First-principles data

When a chemically disordered alloy of SrₓCr₁₋ₓO (x = 0.938) [Fm3̄m] is calculated with r²SCAN, the mean nearest neighbour distances (Sr–O) is 2.58 Å and the mean nearest neighbour distances (Cr–O) is 2.39 Å.

When the Nb(Zr) defect in Cu₂Na₂S₄Zr [C2/m] is calculated with r2SCAN with HSE06 band edges, the zero phonon line (electron capture at charge +1) is 0.50 eV, the relaxation energy (electron capture at charge +1) is 0.33 eV, the mean phonon energy (electron capture at charge +1) is 27 meV, the lower bound on the Huang Rhys factor (electron capture at charge +1) is 12.2 and the classical barrier to nonradiative capture (electron capture at charge +1) is 0.02 eV.

When the Sn(As) defect in As₄Mg [P4₁2₁2] (Wyckoff 8b, (x, y, z) = (0.07, 0.68, 0.8)) is calculated with r2SCAN with HSE06 band edges, the transition level above valence band (0/-1) is 0.34 eV and the transition level below conduction band (0/-1) is 1.14 eV.

We ran r2SCAN+rVV10 with HSE06 band edges on the Ni(Zn) defect in ordered Cd₀.₈₇₅Zn₀.₁₂₅Te [F4̄3m] and found that its transition level above valence band (+1/0) is 0.06 eV, its transition level below conduction band (+1/0) is 1.55 eV, its transition level above valence band (0/-1) is 1.12 eV and its transition level below conduction band (0/-1) is 0.48 eV.

When the S(Zn) defect in P₂S₈Zn₃ [P4̄n2] (Wyckoff site 4h, x = 0, y = 0.5, z = 0.02, growth conditions giving the lowest defect formation energy) is calculated with r2SCAN with HSE06 band edges (remark: further charges may be stable), the formation energy with Fermi level in mid gap is 1.08 eV.

We ran r2SCAN+rVV10 on a (001)-oriented AsSbTe₃ surface [C2/m] (top layer As, then Te) and found that its empty surface states below conduction bottom is 0.14 eV and its tensile surface stress averaged over directions is -0.1 N/m.

When a (011̄)-oriented F₆RuSr surface [P1̄] (top layer F, then F, F and SrRu) is calculated with r²SCAN, the outer atoms move out from slab middle (F) is -0.05 Å.

When the S(O) defect in monoclinic O₃Sc₂ (crystallographic site 2a located at 0, 0, 0) is calculated with r2SCAN with HSE06 band edges (remark: further charges may be stable), the transition level above valence band (+4/+2) is 0.67 eV, the transition level below conduction band (+4/+2) is 4.56 eV, the transition level above valence band (+2/0) is 1.20 eV and the transition level below conduction band (+2/0) is 4.03 eV.

When the Pᵢ defect in zincblende Ge₀.₅Si₀.₅ is calculated with r2SCAN with HSE06 band edges, the unpaired electrons (charge +1) is 0.00, the unpaired electrons (charge 0) is 1 and the unpaired electrons (charge -1) is 0.00.

We ran r²SCAN on AsFeNb [Pnma] and found that its formation energy is -0.39 eV/atom.

We ran DD-RSH-CAM on the N(Br) defect in BrNTh [P4/nmm] (remark: further charges may be stable) and found that its transition level above valence band (+1/0) is 1.71 eV, its transition level below conduction band (+1/0) is 2.44 eV, its transition level above valence band (0/-2) is 2.92 eV and its transition level below conduction band (0/-2) is 1.23 eV.

When the Al(Zn) defect in AsPSiZn [I2₁2₁2₁] (at the allowed chemical potentials that minimize its formation energy) is calculated with r2SCAN with HSE06 band edges, the formation energy with Fermi level at valence band top (charge +1) is -0.59 eV, the formation energy with Fermi level at valence band top (charge 0) is 1.19 eV and the formation energy with Fermi level at valence band top (charge -1) is 3.41 eV.

When interstitial K in α-quartz SiO2 [P3221] is calculated with r²SCAN, the metastable transition level above valence band (+1/0) is 6.52 eV.

We ran r2SCAN with HSE06 band edges on the Al(Sn) defect in AgO₅PSn [C2/c] (remark: further charges may be stable) and found that its emission width at 300 K (electron capture at charge 0) is 0.64 eV.

When Ni on Cu's site in ErCuS2 [Pnma] is calculated with DD-RSH-CAM (remark: 4f levels left out), the transition level above valence band (+1/0) is 1.78 eV and the transition level below conduction band (+1/0) is 1.28 eV.

We ran r2SCAN with HSE06 band edges on Sn on Tl's site in KTlO2 [R-3m] (in the growth that favours it most) (remark: further charges may be stable) and found that its formation energy with Fermi level in mid gap is -1.09 eV.

When SeTe₂Y [Cmcm] is calculated with r2SCAN+rVV10, the theoretical layer band gap is 0.00 eV.

We ran HSE06 on a chemically disordered alloy of Mo(S₁₋ₓTeₓ)₂ (x = 0.6335) [P6₃/mmc] and found that its gaps to the conduction edge at other points (K) is 1.44 eV.

When the V(Bi) defect in AgBiCr₂O₈ [I4̄] (equilibrated with the crystal's decomposition phases) is calculated with r2SCAN with HSE06 band edges (remark: further charges may be stable; By its imaginary polar vibration the perfect crystal would distort at 0 K, and these numbers are for the undistorted form), the formation energy with Fermi level in mid gap is 2.36 eV.

When a (011̄2)-oriented Al₉LaMg₂ surface [R3̄m] (top layer 3 Al, then Mg) is calculated with r²SCAN, the work function is 3.96 eV.

We ran r²SCAN on a (100)-oriented B₂FeMn surface [P2₁/m] (top layer FeB, then MnB) and found that its surface energy is 2.87 J/m2.

We ran r²SCAN on the neutral V(Mo) defect in ordered W₀.₇₅Mo₀.₂₅ [Immm] (Mo-rich conditions) and found that its unrelaxed formation energy is 3.68 eV and its change of net moment is 0.0 μB.

When the (Hᵢ + C(N)) complex in β-N₄Si₃ is calculated with HSE06, the binding energy (positive if they attract) (C_N(+1) + H_i(+1) → C_N–H_i(+2)) is -0.85 eV, the binding energy (positive if they attract) (C_N(-1) + H_i(+1) → C_N–H_i(0)) is 2.19 eV and the binding energy (positive if they attract) (C_N(-1) + H_i(-1) → C_N–H_i(-2)) is -0.34 eV.

When a (110)-oriented AuBi₃O₆ surface [P2/m] (top layer O, then O and O, from the bulk band edges) is calculated with r²SCAN, the ionization potential is 5.57 eV.

We ran r2SCAN+rVV10 with HSE06 band edges on the V(In) defect in BiInS₃ [P2₁/m] (at the allowed chemical potentials that minimize its formation energy) (remark: further charges may be stable) and found that its formation energy with Fermi level at valence band top (charge +3) is 0.12 eV, its formation energy with Fermi level at valence band top (charge +1) is 0.84 eV, its formation energy with Fermi level at valence band top (charge -1) is 2.90 eV and its formation energy with Fermi level at valence band top (charge -3) is 4.45 eV.

We ran HSE06 on the (101) surface of LiZn(SO4)F [Pnma] (ending in O (out of S2O2) over SF (out of SOF) and O, from the bulk band edges) and found that its ionization potential is 9.69 eV.

We ran r²SCAN on a dilute Sn impurity in ordered NiGe₀.₅Si₀.₅ [P2₁/m] (remark: it replaces Ge; with a chemical potential of 0.0 eV for the replaced atom) and found that its heat of solution from its element is 0.60 eV.

We ran r2SCAN+rVV10 on InSe₃Sn [P3̄1m] and found that its theoretical layer band gap is 1.25 eV, its theoretical layer least direct gap is 1.43 eV and its theoretical layer band gap with spin-orbit coupling is 1.25 eV.

When the N(O) defect in AsFHg₂O₄ [C2/c] (8f site at (0.2, 0.34, 0.68)) is calculated with DD-RSH-CAM, the transition level above valence band (0/-1) is 2.83 eV and the transition level below conduction band (0/-1) is 0.92 eV.

We ran HSE06 on a (110)-oriented AsMnO₈Y₂ surface [I4̄m2] (top layer 2 O, then YAs, from the bulk band edges) and found that its electron affinity is 5.14 eV.

When the F(Se) defect in 1T-Se₂Zr is calculated with HSE06 (remark: further charges may be stable), the transition level above valence band (+1/0) is 0.96 eV and the transition level below conduction band (+1/0) is 0.00 eV.

We ran r²SCAN on a (001)-oriented AlCr₂ surface [I4/mmm] (top layer Al, then Cr) and found that its work function is 3.06 eV.